compound & space group & system & method & remark & E$_{vac}$ − E$_F$ [eV] \\
\hline
Pt3Ag2 & I4/mmm & (110) surface, 7.8 Å film & DFT (r2SCAN) & - & 5.00 \\
MoTe$_8$Ti$_2$Zr & P2/m & free-standing 2D crystal, thickness 1 layer & DFT (r2SCAN) & not the ground state & 4.99 \\
YZr2Ga & - & (110) film, about 8 Å thick (on the ordered crystal's own axes) & MS-PBEl & - & 3.03 \\
AlCu$_2$ & - & thin (001)-oriented layer, approximately 8 Å in thickness, {0001}-oriented in the parent hexagonal frame, tin in place of the outermost aluminum & TM & - & 4.23 \\